Calculated properties

Compound	Case	Method	Remark	Result
Si(001)-2×1 surface without adsorbates	gain peak (mostly the Ge-H stretch of GeH bonded to Ge and two Si) in the infrared difference spectrum (after less before, reacting groups only, field normal to the surface, 20 cm-1 line width) of the step SiH2Cl2(g) → SiHCl2* + H* (at the two atoms of one dimer (bare Ge and bare Ge)), slab model with a cell area of 2.4 nm²	r2SCAN+rVV10	the product may have lower forms	ν̃_harm 2080 cm-1
amorphous SiO2 with 4.1 OH per nm²	band of the antisymmetric C-H stretch of CH3 bonded to C (5 modes per cell) at the reacting site before the step O-H* + O-Hf(NEtMe)3* → (O)2Hf(NEtMe)2* + HNEtMe (earlier: Hf(NEtMe)4 binds at O-H and loses NEtMe as HNEtMe), 1.5 nm² cell	PBEsol	such values missed their lab check in r2SCAN+rVV10; one small patch, and a learned potential made the glass	intensity-weighted centroid of the harmonic frequencies 3033 cm-1